crystal  case  theory  remark  result
MeOH adsorbed on α-quartz SiO2(0001) with 9.7 geminal silanols per nm²  0.70 intact molecules per nm²  ωB97M-V//r2SCAN+rVV10  the same calculation in r2SCAN+rVV10 missed its lab check  adsorption energy E_ads (negative = exothermic) -0.55 eV
SiMe3F adsorbed on Si(100)-(2×1), with one Cl on each dimer atom  0.85 intact molecules per nm²  rev-vdW-DF2//r2SCAN+rVV10  not checked against measurements  adsorption energy E_ads (negative = exothermic) -0.24 eV
HNO₃ adsorbate on a hydroxylated α-Al₂O₃(0001) surface with a bridging OH coverage of 15.3 per nm²  0.73 intact molecules per nm²  rev-vdW-DF2//r2SCAN+rVV10  not checked against measurements  adsorption energy E_ads (negative = exothermic) -0.97 eV
H₂ on Mo(321) with 5.4 preadsorbed SiCl per nm²  lateral cell area: 1.11 nm²  rev-vdW-DF2  this method missed its lab check on clean surfaces; an adsorbed state may be short-lived; it may split as it lands; the layer is metastable  E_ads (negative if bound) -0.39 eV; adsorption energy penalty vs. the clean surface (positive = weaker binding) 0.05 eV